At the rev-vdW-DF2 level, an adsorbed layer of C2H5 on Al-terminated RuAl(100) (simulation cell of 1.07 nm² in the surface plane) (remark: not checked against measurements) shows an adsorbate formation energy averaged over the layer, 0.9 nm⁻², with chemical potentials set by CH4(g) and H2(g) of 0.75 eV, an adsorbate formation energy averaged over the layer, 2.8 nm⁻², with chemical potentials set by CH4(g) and H2(g) of 0.75 eV, an adsorbate formation energy averaged over the layer, 3.7 nm⁻², with chemical potentials set by CH4(g) and H2(g) of 0.75 eV, an adsorbate formation energy averaged over the layer, 4.7 nm⁻², with chemical potentials set by CH4(g) and H2(g) of 0.79 eV, an adsorbate formation energy averaged over the layer, 5.6 nm⁻², with chemical potentials set by CH4(g) and H2(g) of 0.85 eV and an adsorbate formation energy averaged over the layer, 6.5 nm⁻², with chemical potentials set by CH4(g) and H2(g) of 1.01 eV.

According to optB88-vdW//r²SCAN+rVV10, the reaction O-H* + MoCl5 → O-MoCl4* + HCl at a full inhibitor layer of butylsilane (bound by SiH3(nBu) + H* → SiC4H11* + H2; 2.7 per nm²), less one molecule per cell, on a-Al2O3 (7.2 OH/nm²) (lateral cell area: 1.11 nm²) (remark: not checked against measurements; one patch of a glass that a learned potential made; the slab has a lower form) has an apparent barrier (transition state vs. separated reactants) of -0.31 eV, a surface reaction barrier starting from the adsorbed state of 1.03 eV, an inhibitor-induced shift in transition-state energy (inhibited minus uninhibited surface, each at its best site) of 0.92 eV, a ΔEr for forming the adsorbed products from the non-interacting reactants of -0.77 eV and an overall energy change of reaction from isolated reactants to isolated products of -0.61 eV.

At the RPBE//rev-vdW-DF2 level, the conversion of adsorbed CH3CNCH and adsorbed oxygen into adsorbed CH2CNCH and adsorbed OH on Ir(111) (remark: not checked against measurements) shows an energy of reaction with all species adsorbed separately of 0.31 eV.

At the HSE06 on r²SCAN geometries level, an In atom (bonded to 5 O; 2.87 Å from the defect) at an O vacancy holding one H (charge +1; as H on metal; the missing O was bonded to 2 In and 2 Zn; nearest metals Zn at 1.8 Å, In at 2.1 Å, In at 2.5 Å, Zn at 2.6 Å and In at 3.1 Å) in amorphous In-Ga-Zn oxide (In:Ga:Zn = 3:1:2) (remark: such values missed their lab check, which had only other elements; a learned potential made the glass) shows a ¹¹⁵In quadrupole coupling C_Q (eQV_zz/h) of -339 MHz.